H-terminated GaN(0001)-(2×2) with N adatoms, neutral In atom on Ga's site, surface cell area 1.05 nm²; ωB97M-V//r²SCAN+rVV10 (remark: r2SCAN+rVV10 missed its lab check); segregation energy from the fifth atomic layer to the top atomic layer (a covered site) (negative if favourable): -0.22 eV; segregation energy from the fifth atomic layer to the top atomic layer (a site that bears an adatom) (negative if favourable): -0.69 eV; segregation energy from the fifth to the third atomic layer (negative if favorable): -0.71 eV
H-covered AlN(0001)-2×2 with N adatoms, neutral In atom on Al's site, 1.00 nm² surface cell; rev-vdW-DF2//r²SCAN+rVV10 (remark: r2SCAN+rVV10 missed its lab check); segregation energy from the fifth atomic layer to the top atomic layer (a covered site) (negative if favourable): -0.68 eV; segregation energy from the fifth atomic layer to the top atomic layer (a site that bears an adatom) (negative if favourable): -1.00 eV; segregation energy from the fifth atomic layer to the third atomic layer (negative if favourable): -1.03 eV
H-terminated GaN(0001)-(2×2) with N adatoms, neutral Si atom on Ga's site, surface cell area 1.05 nm²; r²SCAN+rVV10 (remark: this method missed its lab check; the polar slab has an unscreened field); segregation energy from the fifth atomic layer to the top atomic layer (a covered site) (negative if favourable): -0.36 eV; segregation energy from the fifth atomic layer to the top atomic layer (a site that bears an adatom) (negative if favourable): 0.37 eV; segregation energy from the fifth to the third atomic layer (negative if favorable): -0.34 eV
GaN(0001) surface with hydrogen adatoms, neutral B atom on Ga's site, 3/4 ML H, 1.05 nm² supercell; rev-vdW-DF2//r²SCAN+rVV10 (remark: r2SCAN+rVV10 missed its lab check); segregation energy from the fifth atomic layer to the top atomic layer (a covered site) (negative if favourable): -0.41 eV; segregation energy from the fifth atomic layer to the top atomic layer (a threefold site) (negative if favourable): -0.97 eV; segregation energy from the fifth to the third atomic layer (negative if favorable): -0.20 eV
H-covered AlN(0001), neutral Ga atom on Al's site, H on three top atoms in four, 1.00 nm² cell; rev-vdW-DF2//r²SCAN+rVV10 (remark: r2SCAN+rVV10 missed its lab check); segregation energy from the fifth atomic layer to the top atomic layer (a covered site) (negative if favourable): -0.63 eV; segregation energy from the fifth atomic layer to the top atomic layer (a threefold site) (negative if favourable): -0.3 eV; segregation energy from the fifth atomic layer to the third atomic layer (negative if favourable): 0.00 eV
H-covered AlN(0001)-2×2 with N adatoms, neutral Y atom on Al's site, 1.00 nm² surface cell; r²SCAN+rVV10 (remark: this method missed its lab check); segregation energy from the fifth atomic layer to the top atomic layer (a covered site) (negative if favourable): -0.12 eV; segregation energy from the fifth atomic layer to the top atomic layer (a site that bears an adatom) (negative if favourable): -2.31 eV; segregation energy from the fifth atomic layer to the third atomic layer (negative if favourable): -1.85 eV
H-terminated GaN(0001)-(2×2) with N adatoms, neutral Ge atom on Ga's site, surface cell area 1.05 nm²; HSE06-D3(BJ)//r²SCAN+rVV10 (remark: r2SCAN+rVV10 missed its lab check; the polar slab has an unscreened field); segregation energy from the fifth atomic layer to the top atomic layer (a covered site) (negative if favourable): -0.62 eV; segregation energy from the fifth atomic layer to the top atomic layer (a site that bears an adatom) (negative if favourable): -0.68 eV; segregation energy from the fifth to the third atomic layer (negative if favorable): -0.30 eV
GaN(000-1) surface with hydrogen adatoms, neutral C atom on N's site, 3/4 ML H, 1.05 nm² supercell; r²SCAN+rVV10 (remark: this method missed its lab check; the polar slab has an unscreened field); segregation energy from the fifth atomic layer to the top atomic layer (a covered site) (negative if favourable): -0.52 eV; segregation energy from the fifth atomic layer to the top atomic layer (a threefold site) (negative if favourable): -0.79 eV; segregation energy from the fifth to the third atomic layer (negative if favorable): -0.26 eV
H-terminated AlN(0001)-(2×2) with N adatoms, neutral Sc atom on Al's site, surface cell area 1.00 nm²; r²SCAN+rVV10 (remark: this method missed its lab check); segregation energy from the fifth atomic layer to the top atomic layer (a covered site) (negative if favourable): 0.33 eV; segregation energy from the fifth atomic layer to the top atomic layer (a site that bears an adatom) (negative if favourable): -1.13 eV; segregation energy from the fifth to the third atomic layer (negative if favorable): -0.95 eV